Computed values

Formula & Symmetry & System & Method & Remark & Result \\
\hline
Si-Ge bond oxidation in an aqueous medium with H$_{2}$O$_{2}$ as the oxidizing agent (SiGe represented by a Si(OH)$_{2}$F-GeH$_{3}$ cluster) & - & 3 further explicit waters, etchant at 1 mol/L, multistep oxidation & ωB97M-V/C-PCM//B3LYP-D4 & this method missed its lab check; ωB97M-V's barriers for Ge and SiGe are far above those from measured etch rates & Δ‡G at 25 °C (greatest increase from the reactants or any preceding local minimum) 88.6 kJ mol⁻¹; log10 k (Eyring, per bond, k in s⁻¹, 25 °C, 1 M etchant) -2.7 \\
aqueous cleavage of the Si-Si bond of SiH(OH)-Si on an edge of a ten-atom silicon cage capped with H, as on a (100) face (a cluster model of silicon), by HF$_{2}$⁻ with NH$_{4}$⁺ & - & 3 further explicit waters, etchant at 1 mol/L, its parts already together, associative path & r2SCAN-D4/SMD//B3LYP-D4 & this method missed its lab check; the change with temperature is unreliable & lg(k/s⁻¹) per bond from Eyring theory at 80 °C and c(preassociated etchant) = 1 mol/L 2.0 \\
gas-phase reaction MoCp2 + Si(OH)(CH3)(OSiH3)2 → MoH(OSi(CH3)(OSiH3)2)Cp2 & - & second reactant: a molecular model of a silanol beside a methyl; surface modeled: a low-k organosilicate & PW6B95-D3(BJ)//ωB97X-D3(BJ) & not checked against measurements & singlet TS enthalpy relative to isolated reactants (T = 298 K) 5.8 kJ mol⁻¹ \\
diffusion of the interstitial C along the coincidence interface of tetragonal MoSi2(110) with Ti-terminated TiN(111) & - & matched at 4:9 surface cells, rotated by 0.1°, TiN strained by 0.9% and 0.6% & RPBE & the same calculation in r2SCAN missed its lab check; an idealized interface & energy of the defect at the boundary minus that of the same defect in bulk MoSi$_{2}$ -3.31 eV \\
Si vacancy defect near the (001) Si/Al$_{2}$O$_{3}$ interface & - & 0.2 Å into the Si from interface 1, the upper (001) face of Si against Al2O3, at a site bonded to 2 O + 2 Si & HSE06 hybrid DFT & one site in one model; includes a wider rearrangement of the stack; the carrier is trapped on other atoms nearby; its rebonding leaves an atom further out short of a bond; not converged with the cell's size; this method missed its lab check & U_eff (q = -1) -0.26 eV \\
Ruddlesden-Popper Sr$_{5}$Ti$_{4}$O$_{13}$ with Sr-site Ba substitution (x = 4/2 per formula unit) & - & lowest arrangement found, stress-free, space group Fmm2 & HSE06 on r2SCAN+rVV10 geometries & not checked against measurements & calculated band gap E$_{g}$ 3.29 eV \\
ZrSiO4 & I41/amd & Ru on Si's site & r2SCAN meta-GGA & - & minimum Ru–O interatomic distance in charge state -3 1.97 Å; Ru displacement from the ideal lattice site, charge state -3 0.93 Å; minimum Ru–O interatomic distance in charge state -4 1.98 Å; Ru displacement from the ideal lattice site, charge state -4 0.99 Å \\
β-Si$_{3}$N$_{4}$(0001) with surface densities of 6.0 nm⁻² for NH$_{2}$ and 6.0 nm⁻² for NH & - & band of the rock of NH2 bonded to Hf and Si (mixed with the twist of NH2 bonded to Hf and Si; one mode per cell) at the reacting site before the step N-H* + N-HfCl3* → (N)2HfCl2* + HCl (earlier: HfCl4 binds at N-H and loses Cl as HCl), 1.5 nm² cell & rev-vdW-DF2 & such values missed their lab check in r2SCAN+rVV10 & harmonic frequency 831 cm^-1 \\
product complex of the gas-phase ligand exchange MoH2Cp2 + SiCl4 → MoHCp2Cl + SiHCl3 & - & singlet & PBE0-D3(BJ)//ωB97X-D3(BJ) & not checked against measurements & ΔH_298 with respect to the isolated reactants 3.9 kJ mol⁻¹ \\
a-SiC:H with 42 at.% H (modeled as Si$_{40}$C$_{44}$H$_{60}$) & - & one HCl molecule, at one cell's bottleneck, in a ring of 9 Si and 9 C atoms, centred 1.63 Å from the nearest atom of the undisturbed glass, closest contact H to H 1.46 Å, at the transition state & r2SCAN+rVV10 & the glass is a bond-switching model; for the intact gas, which may also react with the glass & ω$_{harm}$ of the guest (highest mode, fixed host) 2360 cm^-1; ω$_{harm}$ of the guest (2nd highest mode, fixed host) 740 cm^-1; 3rd largest harmonic wavenumber of the guest species with the host immobilized 520 cm^-1; 4th highest harmonic vibrational wavenumber of the guest in the rigid glass 270 cm^-1; 5th highest harmonic vibrational wavenumber of the guest in the rigid glass 180 cm^-1 \\
a single Ge adatom on bare GaAs(110) & - & - & r2SCAN+rVV10 & - & minimum adatom–Ga distance in the ground-state adsorption geometry 2.60 Å; height above the topmost atom of the clean surface at the most stable adsorption site 0.79 Å; Bader charge at the lowest-energy site 0.17 e; adatom local spin magnetic moment, magnitude, by Hirshfeld analysis at the energetically most favorable site 0.00 μB \\
zirconium & P6$_{3}$/mmc, no. 194 & Zn_Zr at an edge ⟨a⟩ dislocation with a prismatic glide plane, Burgers vector 1/3⟨11-20⟩, line along [0001], glide plane (1-100), one defect per 10.2 Å of line & r2SCAN on PBEsol geometries & this method missed its lab check in other metals & defect–dislocation binding energy, positive for attraction 0.71 eV \\
cubic diamond (carbon) & - & Be$_\text{C}$ defect, charge +1, 3 unpaired electrons, no free-carrier scattering, 1e20 defects/cm³ & r2SCAN + T-matrix and Boltzmann transport & this method missed its lab check on dopants that give free carriers; leaves out scattering by the defect's spin or reorientation & mean phonon scattering rate at 4 THz due solely to defect-induced IFC changes 0.26 ns⁻¹; mean phonon scattering rate at 6 THz due solely to defect-induced IFC changes 1.4 ns⁻¹; mean phonon scattering rate at 8 THz due solely to defect-induced IFC changes 4.5 ns⁻¹; mean phonon scattering rate at 12 THz due solely to defect-induced IFC changes 49 ns⁻¹; mean phonon scattering rate at 16 THz due solely to defect-induced IFC changes 150 ns⁻¹; mean phonon scattering rate at 24 THz due solely to defect-induced IFC changes 110 ns⁻¹ \\
trinickel aluminide & Pm$\bar{3}$m, no. 221 & L12 structure, in tension along [111], other stresses relaxed & DFT (PBEsol) & past the first instability in PBEsol & true stress at 27.5% tensile strain 36.6 GPa; true stress at 30% tensile strain 36.0 GPa \\
GaN(10$\bar{1}$0) with one F on each top Ga and one H on each top N & - & recoil ejection of NH from the surface, kick along the outward normal to the group NH as a whole, which has 3 N-Ga bonds to the surface and whose N lies 1.60 Å below the highest atom, 0.99 nm² cell at 0 K & HSE06 on r2SCAN geometries & not checked against measurements & rigid separation energy of neutral NH from the surface (no atoms relaxed) 6.67 eV \\
CH$_{3}$OH* decomposition to CH$_{3}$O* and H* on the (10$\bar{1}$5) face of ruthenium carrying 1.8 acetylacetonate groups per square nanometer & - & 1.69 nm² cell, acac: acetylacetonate & harmonic transition-state theory on optB88-vdW//rev-vdW-DF2 & the same calculation in rev-vdW-DF2 missed its lab check on clean surfaces' barriers; the barrier may be too high, as the path starts above the reactants' lowest state & log10 of the forward rate constant in s⁻¹ at 200 °C 2.9; log10 of the forward rate constant in s⁻¹ at 300 °C 4.7; log10 of the forward rate constant in s⁻¹ at 400 °C 6.0; log₁₀(k_−1/s⁻¹), reverse step, per site with θ = 1 for each reacting adsorbate, T = 300 °C -1.4 \\
reaction Mo((CH3)3CN)2Cl2* → Mo(CH3C(CH2)(CH3)N)((CH3)3CN)Cl2* + H* on Mo(110) precovered with 5.7 CH3 per nm² & - & 1.75 nm² cell & harmonic transition-state theory on optB88-vdW//rev-vdW-DF2 & the same calculation in rev-vdW-DF2 missed its lab check on clean surfaces' barriers; may be too fast, as any rise to the separated fragments isn't counted & log10(reaction probability per collision from the gas) at 300 °C, site blocking by the layer ignored 0.0 \\
the reaction SiCl2F2* → SiCl2F* + F* on Si-terminated HfSi(210) (axes b < c < a) & - & - & r2SCAN+rVV10//rev-vdW-DF2 & not checked against measurements & energy of reaction with all species adsorbed separately -1.54 eV \\
In-Ga-O in the amorphous phase (In:Ga at. ratio 1:2) & - & O atom (bonded to 2 In and 1 Ga at 1.85 to 2.07 Å), defect-free, quenched sample 3 & r2SCAN with semicore states & such values missed their lab check; a learned potential made the glass & ¹⁷O quadrupolar coupling constant C_Q 4.50 MHz \\
NaCl-type GaN with 4.17% Be and 4.17% Hf substitution on the cation sublattice & - & stress-free, one quasi-random Ga44Be2Hf2N48 cell & HSE06 on r2SCAN+rVV10 geometries & the same calculation in r2SCAN+rVV10 missed its lab check & E − E$_{wz}$ 861.3 meV per formula unit \\
4H-carborundum & - & As$_\text{Si}$-H$_\text{i}$ complex, on the quasi-cubic site of Si, net spin 1 μB at charge +1 and 0 μB at charge 0, in a metastable form at charge 0 & HISS & one charge is never the lowest (negative U); this method missed its lab check & (+/0) level relative to the valence band maximum 1.61 eV; (+/0) level's depth below the conduction band minimum 2.07 eV \\
Si$_{3}$Ge (space group P-4m2) in which Te replaces 0.521% of the Si atoms (1.9×10²⁰ cm⁻³) & - & ordered alloy, periodic array of neutral dopants, site beside 2 Si and 2 Ge, at the undoped r2SCAN lattice, site symmetry mm2, no spin-orbit coupling & TASK on r2SCAN geometries & not checked against measurements; another form is close in energy, and other methods may prefer it; its carriers are neither clearly free nor bound & total magnetization per dopant atom 0.70 μB; spin magnetic moment at the Te site 0.02 μB; spin magnetic moment on the atoms coordinating Te 0.18 μB \\
first TS of the aqueous WO$_{2}$(OH)-OWO$_{2}$OH + H$_{3}$PO$_{4}$ reaction (W-O bond breaking, cluster model of WO$_{3}$) & - & 6 further explicit waters, etchant at 1 mol/L, a path on which the metal first binds the new group; at this point: W-O forms & B3LYP-D4/C-PCM & - & length of the W–O bond to the leaving group 1.882 Å; imaginary frequency magnitude 75 cm^-1; bond-forming W–O distance 3.029 Å; ∠(forming bond, bond to LG) 79 ° \\
reaction 5 Ti(C6H6)2(g) + 3 SiH3CH3(g) → Ti5Si3(s) + 10 C6H6(g) + 3/2 C2H4(g) + 6 H2(g) & - & - & ωB97M(2) with measured sublimation enthalpies and rev-vdW-DF2's formation energy of the solid & the same calculation in ωB97M-V missed its lab check & reaction enthalpy at 298 K -4.16 eV \\
ordered Hf$_{0.5}$Zr$_{0.5}$O$_{2}$ & Pc, no. 7 & Mn$_\text{Hf}$ defect, polar orthorhombic phase, Hf and Zr in alternate (001) planes, charge -2, spin 5/2, about C1 symmetry, nucleus: Hf with 7 O at 2.05 to 2.28 Å, 3.69 Å from the atom with the most spin & DD-PBE0 on HSE06 geometries & - & Voronoi spin population of the atom 0.005 electrons \\
gaseous Y(NHMe)3 & - & name: tris(methylamido)yttrium & ωB97X-D3(BJ) & - & central atom–ligand distance d(Y–N) 2.158 Å; smallest N–Y–N valence angle 119 °; maximum bond angle θ(N-Y-N) 121 ° \\
CN adsorbed on Ni-terminated δ-Ni2Si(100) (axes b < a < c) precovered with 8.6 SiCl per nm² & - & 1.05 nm² cell & rev-vdW-DF2 & this method missed its lab check on clean surfaces; the layer has a lower arrangement that the search missed & formation energy (gas-phase references: CH$_{4}$, NH$_{3}$, H$_{2}$) 3.55 eV; adsorption energy penalty vs. the clean surface (positive = weaker binding) 1.60 eV \\
Ge(111) surface with each topmost Ge atom bonded to one H atom & - & etch step (*Ge)GeHF2 + HCl(g) → *GeH + GeHClF2(g) (HCl breaking the last Ge-Ge back bond), 1.25 nm² cell & HSE06-D3(BJ)//r2SCAN+rVV10 with a ωB97M-V cluster correction & not checked against measurements & pre-reaction adsorption energy (negative = favorable) -0.26 eV; ΔE$_{rxn}$ with reactants and products at infinite separation 0.04 eV; reaction energy ΔE$_{r}$ (free reactants to adsorbed products, desorption excluded) -0.20 eV; desorption energy of the gas-phase product 0.23 eV \\
reaction cyclo[CH2CH2CHCHCH]* → CpH* + H* on Al-terminated D023-ZrAl3(110) & - & - & optB88-vdW//rev-vdW-DF2 & not checked against measurements & energy of reaction with all species adsorbed separately 0.25 eV \\
gaseous PH(NEtMe)2 & - & name: bis(ethylmethylamino)phosphine & r2SCAN-D4//ωB97X-D3(BJ) & not checked against measurements & VIE 7.43 eV; adiabatic ionization potential 6.91 eV \\
the reaction HfCpNCl* → HfCpCl* + N* on Hf/N-terminated HfN(100) & - & - & r2SCAN+rVV10//rev-vdW-DF2 & this method puts whole depositions too far uphill & energy of reaction with all species adsorbed separately 2.04 eV \\
elementary step cyclo[C(CHCH$_{3}$)CH(O)CHCHCH]* → cyclo[C(CHCH$_{2}$)CH(O)CHCHCH]* + H* on the Rh(100) surface & - & - & optB88-vdW//rev-vdW-DF2 & the same calculation in rev-vdW-DF2 missed its lab check & reaction barrier measured from the adsorbed reactant 0.48 eV \\